Relaxed structures from a DFT study of Cr substituting for Al at the Σ3 (111)[1-10] symmetric tilt grain boundary in CsCl-type RuAl

They can include metastable forms and reference structures, such as a clean host or a free molecule. Learned potentials proposed many of the starting structures, and made any amorphous part.

A periodic cell (63 Al, 1 Cr and 64 Ru atoms, net moment 1 μB), relaxed in r2SCAN:
128
Lattice="11.9321 0 0 0 11.9321 0 0 0 11.9321" pbc="T T T"
Ru 0 0.003 0.001
Ru 2.98 0.003 0.001
Ru 5.958 0.001 0.001
Ru 8.956 0 0.001
Ru 0.001 2.98 0.002
Ru 2.98 2.98 0
Ru 5.958 2.982 0.001
Ru 8.956 2.982 0.001
Ru 0 5.958 0.001
Ru 2.981 5.958 0.002
Ru 5.967 5.967 0.001
Ru 8.947 5.966 0.001
Ru 5.966 8.948 0.001
Ru 8.947 8.949 0.002
Ru 0 8.957 0.002
Ru 2.981 8.957 0.002
Cr 1.491 1.491 1.492
Al 4.464 1.492 1.491
Al 7.457 1.491 1.492
Al 10.45 1.491 1.493
Al 1.491 4.462 1.493
Al 4.476 4.476 1.491
Al 7.457 4.471 1.492
Al 10.436 4.477 1.493
Al 1.49 7.457 1.492
Al 4.471 7.457 1.492
Al 7.457 7.457 1.492
Al 10.443 7.457 1.492
Al 4.477 10.438 1.492
Al 7.456 10.444 1.492
Al 10.437 10.438 1.493
Al 1.49 10.453 1.492
Ru 0.001 0.003 2.984
Ru 2.981 0.003 2.982
Ru 5.958 0.001 2.983
Ru 8.955 0.001 2.983
Ru 0.001 2.98 2.983
Ru 2.981 2.98 2.983
Ru 5.958 2.982 2.983
Ru 8.955 2.982 2.983
Ru 0 5.958 2.982
Ru 2.982 5.958 2.982
Ru 5.966 5.966 2.982
Ru 8.947 5.967 2.983
Ru 5.966 8.949 2.983
Ru 8.947 8.948 2.983
Ru 0 8.957 2.983
Ru 2.981 8.956 2.983
Al 1.491 1.491 4.466
Al 4.478 1.491 4.479
Al 7.456 1.491 4.473
Al 10.436 1.492 4.479
Al 1.491 4.478 4.478
Al 4.483 4.484 4.485
Al 7.457 4.473 4.474
Al 10.429 4.484 4.484
Al 1.49 7.457 4.472
Al 4.473 7.457 4.473
Al 7.456 7.457 4.473
Al 10.442 7.457 4.473
Al 1.491 10.438 4.478
Al 4.483 10.431 4.485
Al 7.457 10.442 4.474
Al 10.429 10.43 4.484
Ru -0.001 0 5.96
Ru 2.982 0 5.96
Ru 5.966 0.001 5.968
Ru 8.947 0.001 5.968
Ru -0.001 2.983 5.959
Ru 2.982 2.983 5.96
Ru 5.966 2.982 5.968
Ru 8.947 2.982 5.968
Ru 0 5.966 5.967
Ru 2.981 5.967 5.968
Ru 5.967 5.969 5.969
Ru 8.946 5.969 5.968
Ru 0 8.948 5.967
Ru 2.981 8.947 5.967
Ru 5.967 8.946 5.969
Ru 8.946 8.946 5.968
Al 1.49 1.491 7.458
Al 4.47 1.491 7.458
Al 7.457 1.491 7.458
Al 10.443 1.491 7.458
Al 1.49 4.472 7.458
Al 4.473 4.474 7.458
Al 7.457 4.474 7.458
Al 10.441 4.474 7.458
Al 1.49 7.457 7.458
Al 4.472 7.458 7.459
Al 7.457 7.457 7.458
Al 10.442 7.457 7.458
Al 1.491 10.443 7.458
Al 4.473 10.441 7.458
Al 7.457 10.441 7.458
Al 10.441 10.441 7.458
Ru 5.966 0.001 8.948
Ru 8.947 0.001 8.948
Ru 5.966 2.982 8.948
Ru 8.947 2.982 8.948
Ru 0 5.968 8.95
Ru 2.981 5.967 8.949
Ru 5.967 5.969 8.948
Ru 8.946 5.969 8.948
Ru 0 8.948 8.949
Ru 2.981 8.948 8.949
Ru 5.967 8.946 8.948
Ru 8.946 8.946 8.948
Ru -0.001 0 8.957
Ru 2.982 0 8.957
Ru -0.001 2.983 8.956
Ru 2.982 2.983 8.957
Al 4.477 1.491 10.438
Al 7.457 1.491 10.444
Al 10.436 1.492 10.437
Al 1.49 4.478 10.438
Al 4.484 4.484 10.432
Al 7.457 4.473 10.442
Al 10.43 4.484 10.431
Al 1.491 7.458 10.445
Al 4.472 7.458 10.443
Al 7.457 7.458 10.443
Al 10.441 7.458 10.444
Al 1.49 10.437 10.438
Al 4.484 10.431 10.432
Al 7.457 10.442 10.442
Al 10.43 10.43 10.431
Al 1.491 1.491 10.45

A periodic cell (55 Al, 1 Cr and 56 Ru atoms), relaxed in r2SCAN with the first 20 atoms held:
112
Lattice="8.4373 0 0 4.2186 7.3069 0 0 0 24.9677" pbc="T T T"
Al 4.219 1.218 0
Al 8.437 1.218 0
Al 6.328 4.871 0
Al 10.547 4.871 0
Ru 2.109 0 1.16
Ru 6.328 0 1.16
Ru 4.219 3.653 1.16
Ru 8.437 3.653 1.16
Al 2.109 2.436 1.958
Al 6.328 2.436 1.958
Al 4.219 6.089 1.958
Al 8.437 6.089 1.958
Al 2.109 2.436 23.01
Al 6.328 2.436 23.01
Al 4.219 6.089 23.01
Al 8.437 6.089 23.01
Ru 2.109 0 23.808
Ru 6.328 0 23.808
Ru 4.219 3.653 23.808
Ru 8.437 3.653 23.808
Ru 4.218 1.218 2.607
Ru 8.437 1.215 2.615
Ru 6.325 4.872 2.616
Ru 10.549 4.872 2.615
Al 8.437 3.652 3.749
Al 4.219 3.656 3.756
Al 6.325 7.304 3.756
Al 10.55 7.304 3.756
Ru 2.106 2.437 4.486
Ru 6.332 2.437 4.486
Ru 4.219 6.089 4.496
Ru 8.438 6.084 4.487
Al 4.219 1.218 5.293
Al 8.438 1.213 5.37
Al 6.324 4.874 5.369
Al 10.551 4.873 5.369
Ru 8.437 3.654 6.24
Ru 2.129 0.012 6.26
Ru 6.309 0.012 6.26
Ru 4.219 3.631 6.26
Al 2.093 2.446 7.107
Al 6.343 2.446 7.107
Al 4.219 6.091 7.115
Al 8.437 6.072 7.107
Ru 4.218 1.219 8
Ru 8.437 1.227 8.007
Ru 6.334 4.869 8.007
Ru 10.541 4.87 8.006
Al 4.218 3.69 8.748
Al 8.438 3.656 8.747
Al 6.297 7.291 8.748
Al 10.576 7.292 8.749
Ru 2.135 2.423 9.823
Ru 6.303 2.423 9.824
Ru 8.437 6.119 9.823
Ru 4.219 6.091 9.874
Cr 4.219 1.221 10.343
Al 8.438 1.223 10.547
Al 6.332 4.87 10.546
Al 10.544 4.87 10.546
Ru 2.16 0.029 11.324
Ru 6.277 0.03 11.326
Ru 4.219 3.596 11.325
Ru 8.439 3.654 11.355
Al 2.113 2.436 12.461
Al 6.326 2.436 12.462
Al 4.22 6.092 12.473
Al 8.437 6.095 12.461
Ru 2.112 0.002 13.645
Ru 6.325 0.002 13.646
Ru 4.218 3.652 13.644
Ru 8.437 3.654 13.687
Al 4.219 1.219 14.423
Al 8.438 1.208 14.443
Al 6.318 4.878 14.444
Al 10.556 4.878 14.444
Ru 2.106 2.439 15.087
Ru 6.332 2.44 15.087
Ru 4.218 6.091 15.103
Ru 8.437 6.087 15.087
Al 2.11 0.003 16.235
Al 6.328 0.003 16.235
Al 4.219 3.656 16.235
Al 8.438 3.656 16.254
Ru 4.219 1.22 16.966
Ru 8.438 1.22 16.974
Ru 6.328 4.873 16.975
Ru 10.547 4.873 16.975
Al 2.11 2.437 17.845
Al 6.327 2.436 17.846
Al 4.219 6.091 17.846
Al 8.438 6.092 17.846
Ru 2.11 0.001 18.725
Ru 6.328 0.001 18.725
Ru 4.219 3.654 18.725
Ru 8.437 3.654 18.732
Al 4.219 1.218 19.602
Al 8.437 1.217 19.607
Al 6.327 4.871 19.607
Al 10.547 4.871 19.607
Ru 2.11 2.434 20.478
Ru 6.328 2.435 20.478
Ru 4.218 6.088 20.478
Ru 8.437 6.088 20.478
Al 4.219 3.652 21.216
Al 8.438 3.652 21.219
Al 6.328 7.306 21.216
Al 10.546 7.306 21.216
Ru 4.218 1.217 22.354
Ru 8.437 1.217 22.354
Ru 6.328 4.871 22.354
Ru 10.547 4.871 22.354

A periodic cell (55 Al, 1 Cr and 56 Ru atoms, net moment 2.5 μB), relaxed in r2SCAN with the first 20 atoms held:
112
Lattice="8.4373 0 0 4.2186 7.3069 0 0 0 24.9677" pbc="T T T"
Al 4.219 1.218 0
Al 8.437 1.218 0
Al 6.328 4.871 0
Al 10.547 4.871 0
Ru 2.109 0 1.16
Ru 6.328 0 1.16
Ru 4.219 3.653 1.16
Ru 8.437 3.653 1.16
Al 2.109 2.436 1.958
Al 6.328 2.436 1.958
Al 4.219 6.089 1.958
Al 8.437 6.089 1.958
Al 2.109 2.436 23.01
Al 6.328 2.436 23.01
Al 4.219 6.089 23.01
Al 8.437 6.089 23.01
Ru 2.109 0 23.808
Ru 6.328 0 23.808
Ru 4.219 3.653 23.808
Ru 8.437 3.653 23.808
Ru 4.219 1.217 2.614
Ru 8.437 1.216 2.614
Ru 6.328 4.87 2.616
Ru 10.547 4.871 2.614
Al 4.22 3.652 3.748
Al 8.437 3.652 3.748
Al 6.328 7.305 3.748
Al 10.547 7.305 3.746
Ru 2.11 2.434 4.483
Ru 6.328 2.434 4.488
Ru 4.218 6.088 4.489
Ru 8.438 6.088 4.488
Al 4.218 1.218 5.355
Al 8.439 1.218 5.355
Al 6.329 4.87 5.355
Al 10.547 4.869 5.355
Ru 6.329 0 6.234
Ru 4.222 3.655 6.236
Ru 8.435 3.655 6.236
Ru 6.328 7.304 6.236
Al 2.11 2.437 7.093
Al 6.329 2.437 7.119
Al 4.219 6.09 7.119
Al 8.438 6.09 7.119
Ru 4.222 1.218 7.979
Ru 8.435 1.218 7.98
Ru 6.329 4.873 7.984
Ru 10.547 4.877 7.98
Al 6.329 0.003 8.729
Al 4.223 3.658 8.731
Al 8.434 3.658 8.731
Al 6.329 7.304 8.731
Ru 2.111 2.436 9.765
Ru 6.329 2.435 9.862
Ru 4.218 6.092 9.862
Ru 8.44 6.092 9.861
Al 4.203 1.229 10.526
Al 8.455 1.229 10.526
Al 6.329 4.873 10.516
Al 10.547 4.852 10.526
Ru 2.11 0.026 11.32
Ru 6.33 0.001 11.325
Ru 4.199 3.642 11.319
Ru 8.46 3.641 11.32
Cr 2.109 2.44 12.484
Al 6.328 2.463 12.484
Al 4.239 6.079 12.485
Al 8.417 6.079 12.483
Ru 2.109 0.026 13.648
Ru 6.326 0 13.643
Ru 4.196 3.641 13.648
Ru 8.457 3.642 13.649
Al 4.201 1.229 14.443
Al 8.453 1.229 14.442
Al 10.546 4.852 14.442
Al 6.326 4.873 14.452
Ru 6.327 2.435 15.107
Ru 4.215 6.092 15.107
Ru 8.438 6.092 15.106
Ru 2.108 2.436 15.203
Al 6.327 0.003 16.239
Al 4.222 3.658 16.237
Al 8.432 3.658 16.237
Al 6.327 7.304 16.238
Ru 4.22 1.218 16.989
Ru 8.434 1.218 16.989
Ru 6.327 4.873 16.984
Ru 10.546 4.877 16.988
Al 6.327 2.437 17.849
Al 4.218 6.09 17.849
Al 8.437 6.09 17.849
Al 2.109 2.437 17.875
Ru 6.327 0 18.734
Ru 4.221 3.655 18.732
Ru 8.434 3.655 18.732
Ru 6.327 7.304 18.733
Al 4.217 1.218 19.613
Al 8.438 1.218 19.613
Al 6.327 4.87 19.613
Al 10.546 4.869 19.613
Ru 2.109 2.434 20.485
Ru 6.328 2.434 20.48
Ru 4.218 6.088 20.48
Ru 8.437 6.088 20.479
Al 4.219 3.652 21.22
Al 8.436 3.652 21.22
Al 6.328 7.305 21.22
Al 10.546 7.305 21.222
Ru 4.219 1.216 22.354
Ru 8.437 1.217 22.354
Ru 6.328 4.87 22.352
Ru 10.546 4.871 22.354

A slab (55 Al, 1 Cr and 56 Ru atoms, net moment 6.2 μB), relaxed in r2SCAN with the first 20 atoms held:
112
Lattice="8.4373 0 0 4.2186 7.3069 0 0 0 36.33" pbc="T T F"
Al 2.105 2.441 15.773
Al 6.323 2.441 15.773
Al 4.214 6.095 15.773
Al 8.433 6.095 15.773
Ru 2.105 0.006 16.574
Ru 6.323 0.006 16.574
Ru 4.214 3.659 16.574
Ru 8.433 3.659 16.574
Al 4.214 1.224 17.731
Al 8.433 1.224 17.731
Al 6.323 4.877 17.731
Al 10.542 4.877 17.731
Ru 2.105 0.006 18.892
Ru 6.323 0.006 18.892
Ru 4.214 3.659 18.892
Ru 8.433 3.659 18.892
Al 2.105 2.441 19.678
Al 6.323 2.441 19.678
Al 4.214 6.095 19.678
Al 8.433 6.095 19.678
Ru 4.533 3.84 6.459
Ru 8.111 3.849 6.461
Ru 6.331 6.94 6.459
Ru 6.325 0.006 6.616
Al 4.106 1.287 7.158
Al 8.547 1.286 7.155
Al 10.545 4.75 7.158
Cr 6.317 4.875 7.411
Ru 6.327 2.334 7.926
Ru 4.123 6.15 7.928
Ru 8.526 6.148 7.925
Ru 2.107 2.442 7.984
Al 2.105 0.03 8.925
Al 4.195 3.648 8.926
Al 8.454 3.648 8.926
Al 6.323 0.006 9.083
Ru 4.214 1.225 9.754
Ru 8.434 1.224 9.753
Ru 6.324 4.878 9.754
Ru 10.542 4.876 9.754
Al 2.105 2.442 10.62
Al 6.324 2.421 10.628
Al 4.196 6.106 10.629
Al 8.451 6.106 10.629
Ru 6.324 0.006 11.528
Ru 4.232 3.67 11.457
Ru 8.415 3.67 11.457
Ru 6.324 7.293 11.457
Al 4.205 1.23 12.374
Al 8.442 1.229 12.374
Al 6.324 4.878 12.43
Al 10.542 4.867 12.374
Ru 2.105 2.442 13.234
Ru 6.324 2.437 13.243
Ru 4.21 6.098 13.243
Ru 8.437 6.098 13.243
Al 2.105 0.008 13.969
Al 6.324 0.006 14.004
Al 4.213 3.659 13.97
Al 8.434 3.659 13.97
Ru 4.21 1.227 15.109
Ru 8.437 1.227 15.109
Ru 6.324 4.878 15.116
Ru 10.542 4.873 15.109
Ru 4.214 1.224 20.355
Ru 8.433 1.224 20.355
Ru 6.324 4.878 20.355
Ru 10.542 4.877 20.355
Al 2.105 0.005 21.484
Al 6.323 0.005 21.483
Al 4.214 3.659 21.484
Al 8.432 3.659 21.484
Ru 2.105 2.441 22.214
Ru 6.323 2.441 22.214
Ru 4.214 6.095 22.214
Ru 8.433 6.095 22.214
Al 4.214 1.224 23.081
Al 8.433 1.224 23.081
Al 6.323 4.877 23.08
Al 10.542 4.877 23.081
Ru 2.105 0.006 23.981
Ru 6.323 0.006 23.98
Ru 4.214 3.659 23.981
Ru 8.433 3.659 23.981
Al 2.105 2.441 24.809
Al 6.323 2.441 24.809
Al 4.214 6.094 24.809
Al 8.433 6.094 24.809
Ru 4.214 1.222 25.696
Ru 8.433 1.222 25.696
Ru 6.323 4.876 25.696
Ru 10.542 4.876 25.696
Al 2.105 0.004 26.571
Al 6.323 0.004 26.571
Al 4.214 3.658 26.571
Al 8.432 3.658 26.571
Ru 2.105 2.439 27.387
Ru 6.323 2.439 27.387
Ru 4.214 6.093 27.387
Ru 8.433 6.093 27.387
Al 4.214 1.222 28.251
Al 8.433 1.222 28.251
Al 6.323 4.876 28.251
Al 10.542 4.876 28.251
Ru 2.105 0.004 29.178
Ru 6.323 0.004 29.178
Ru 4.214 3.658 29.178
Ru 8.432 3.658 29.178
Al 2.105 2.438 29.837
Al 6.323 2.438 29.837
Al 4.214 6.092 29.837
Al 8.433 6.092 29.837

A slab (55 Al, 1 Cr and 56 Ru atoms, net moment 6.5 μB), relaxed in r2SCAN with the first 20 atoms held:
112
Lattice="8.4373 0 0 4.2186 7.3069 0 0 0 36.33" pbc="T T F"
Al 2.105 2.441 15.773
Al 6.323 2.441 15.773
Al 4.214 6.095 15.773
Al 8.433 6.095 15.773
Ru 2.105 0.006 16.574
Ru 6.323 0.006 16.574
Ru 4.214 3.659 16.574
Ru 8.433 3.659 16.574
Al 4.214 1.224 17.731
Al 8.433 1.224 17.731
Al 6.323 4.877 17.731
Al 10.542 4.877 17.731
Ru 2.105 0.006 18.892
Ru 6.323 0.006 18.892
Ru 4.214 3.659 18.892
Ru 8.433 3.659 18.892
Al 2.105 2.441 19.678
Al 6.323 2.441 19.678
Al 4.214 6.095 19.678
Al 8.433 6.095 19.678
Ru 4.094 3.534 6.512
Ru 8.386 3.823 6.515
Ru 10.712 7.273 6.512
Ru 2.108 0.006 6.585
Al 4.311 1.114 7.231
Al 8.483 1.358 7.232
Al 6.182 4.851 7.231
Al 10.543 4.879 7.222
Ru 6.326 2.443 7.98
Ru 2.19 2.488 7.955
Ru 8.431 6.001 7.958
Ru 4.135 6.145 7.959
Cr 2.106 0.007 8.816
Al 6.283 0.022 8.992
Al 8.441 3.617 8.993
Al 4.25 3.689 8.993
Ru 4.182 1.215 9.766
Ru 8.459 1.201 9.767
Ru 6.332 4.912 9.767
Ru 10.543 4.878 9.769
Al 2.103 2.443 10.622
Al 6.324 2.442 10.625
Al 4.216 6.093 10.622
Al 8.436 6.098 10.622
Ru 2.106 0.006 11.455
Ru 6.323 0.014 11.483
Ru 4.222 3.656 11.484
Ru 8.427 3.655 11.483
Al 4.21 1.222 12.387
Al 8.438 1.222 12.387
Al 6.324 4.883 12.386
Al 10.543 4.878 12.386
Ru 2.106 2.44 13.239
Ru 6.324 2.442 13.244
Ru 4.216 6.097 13.239
Ru 8.43 6.096 13.239
Al 2.105 0.007 13.973
Al 6.323 0.005 13.98
Al 4.214 3.661 13.98
Al 8.435 3.66 13.98
Ru 4.213 1.224 15.111
Ru 8.434 1.223 15.111
Ru 6.324 4.879 15.112
Ru 10.542 4.878 15.112
Ru 4.214 1.224 20.354
Ru 8.433 1.224 20.354
Ru 6.324 4.877 20.354
Ru 10.542 4.877 20.354
Al 2.105 0.005 21.484
Al 6.323 0.005 21.484
Al 4.214 3.659 21.484
Al 8.433 3.659 21.484
Ru 2.105 2.441 22.214
Ru 6.323 2.441 22.214
Ru 4.214 6.095 22.214
Ru 8.433 6.095 22.214
Al 4.214 1.224 23.08
Al 8.433 1.224 23.08
Al 6.323 4.877 23.08
Al 10.542 4.877 23.08
Ru 2.105 0.006 23.981
Ru 6.323 0.006 23.98
Ru 4.214 3.659 23.98
Ru 8.433 3.659 23.98
Al 2.105 2.441 24.809
Al 6.323 2.441 24.809
Al 4.214 6.094 24.809
Al 8.433 6.094 24.809
Ru 4.214 1.222 25.696
Ru 8.433 1.222 25.696
Ru 6.323 4.876 25.696
Ru 10.542 4.876 25.696
Al 2.105 0.004 26.571
Al 6.323 0.004 26.571
Al 4.214 3.658 26.571
Al 8.433 3.658 26.571
Ru 2.105 2.439 27.387
Ru 6.323 2.439 27.387
Ru 4.214 6.093 27.387
Ru 8.433 6.093 27.387
Al 4.214 1.222 28.251
Al 8.433 1.222 28.251
Al 6.323 4.876 28.251
Al 10.542 4.876 28.251
Ru 2.105 0.004 29.178
Ru 6.323 0.004 29.178
Ru 4.214 3.658 29.178
Ru 8.432 3.658 29.178
Al 2.105 2.438 29.837
Al 6.323 2.438 29.837
Al 4.214 6.091 29.837
Al 8.433 6.092 29.837

A slab (56 Al and 56 Ru atoms, net moment 9 μB), relaxed in r2SCAN with the first 20 atoms held:
112
Lattice="8.4373 0 0 4.2186 7.3069 0 0 0 36.33" pbc="T T F"
Al 2.105 2.441 15.773
Al 6.323 2.441 15.773
Al 4.214 6.095 15.773
Al 8.433 6.095 15.773
Ru 2.105 0.006 16.574
Ru 6.323 0.006 16.574
Ru 4.214 3.659 16.574
Ru 8.433 3.659 16.574
Al 4.214 1.224 17.731
Al 8.433 1.224 17.731
Al 6.323 4.877 17.731
Al 10.542 4.877 17.731
Ru 2.105 0.006 18.892
Ru 6.323 0.006 18.892
Ru 4.214 3.659 18.892
Ru 8.433 3.659 18.892
Al 2.105 2.441 19.678
Al 6.323 2.441 19.678
Al 4.214 6.095 19.678
Al 8.433 6.095 19.678
Ru 6.322 0.003 6.542
Ru 8.321 3.543 6.476
Ru 4.17 3.811 6.476
Ru 6.478 7.274 6.476
Al 8.549 1.128 7.216
Al 4.238 1.372 7.216
Al 10.402 4.821 7.216
Al 6.323 4.877 7.242
Ru 6.416 2.424 7.897
Ru 4.152 6.024 7.896
Ru 8.402 6.185 7.897
Ru 2.105 2.441 7.971
Al 2.068 0.012 8.968
Al 6.324 0.008 9.002
Al 4.228 3.627 8.967
Al 8.455 3.69 8.967
Ru 4.215 1.218 9.766
Ru 8.426 1.227 9.766
Ru 6.323 4.878 9.763
Ru 10.547 4.882 9.765
Al 2.105 2.442 10.62
Al 6.321 2.443 10.616
Al 4.215 6.097 10.615
Al 8.433 6.094 10.616
Ru 2.103 0.004 11.48
Ru 6.324 0.006 11.492
Ru 4.217 3.66 11.48
Ru 8.431 3.662 11.48
Al 4.212 1.226 12.384
Al 8.435 1.225 12.384
Al 6.323 4.878 12.386
Al 10.541 4.875 12.384
Ru 2.105 2.442 13.241
Ru 6.325 2.442 13.242
Ru 4.213 6.094 13.241
Ru 8.432 6.097 13.242
Al 2.103 0.006 13.978
Al 6.323 0.006 13.985
Al 4.215 3.659 13.978
Al 8.433 3.661 13.978
Ru 4.213 1.224 15.11
Ru 8.433 1.225 15.11
Ru 6.324 4.878 15.111
Ru 10.543 4.877 15.11
Ru 4.214 1.224 20.355
Ru 8.433 1.224 20.355
Ru 6.324 4.877 20.354
Ru 10.542 4.877 20.354
Al 2.105 0.005 21.484
Al 6.323 0.005 21.483
Al 4.214 3.659 21.484
Al 8.433 3.659 21.484
Ru 2.105 2.441 22.214
Ru 6.323 2.441 22.214
Ru 4.214 6.095 22.214
Ru 8.433 6.095 22.214
Al 4.214 1.223 23.08
Al 8.433 1.223 23.08
Al 6.323 4.877 23.08
Al 10.542 4.877 23.08
Ru 2.105 0.006 23.98
Ru 6.323 0.006 23.98
Ru 4.214 3.659 23.98
Ru 8.433 3.659 23.98
Al 2.105 2.441 24.809
Al 6.323 2.441 24.809
Al 4.214 6.094 24.809
Al 8.433 6.094 24.809
Ru 4.214 1.222 25.696
Ru 8.433 1.222 25.696
Ru 6.323 4.876 25.696
Ru 10.542 4.876 25.696
Al 2.105 0.004 26.571
Al 6.323 0.004 26.571
Al 4.214 3.658 26.571
Al 8.433 3.658 26.571
Ru 2.105 2.439 27.387
Ru 6.323 2.439 27.387
Ru 4.214 6.093 27.387
Ru 8.433 6.093 27.387
Al 4.214 1.222 28.251
Al 8.433 1.222 28.251
Al 6.323 4.875 28.251
Al 10.542 4.875 28.251
Ru 2.105 0.004 29.178
Ru 6.323 0.004 29.178
Ru 4.214 3.657 29.178
Ru 8.433 3.657 29.178
Al 2.105 2.438 29.837
Al 6.323 2.438 29.837
Al 4.214 6.091 29.837
Al 8.433 6.091 29.837
